Computed values

With HSE06 on r2SCAN geometries, we obtain for an O atom (bonded to 1 In, 2 Ga and 1 Zn at 1.90 to 2.17 Å) (the lower in coupling of 2 such) in low-density a-InGaZnO4 (ρ = 5.53 g/cm³) (pristine, quenched model 5) (remark: such values missed their lab check; a learned potential made the glass) a quadrupole coupling C_Q of ¹⁷O of -2.31 MHz.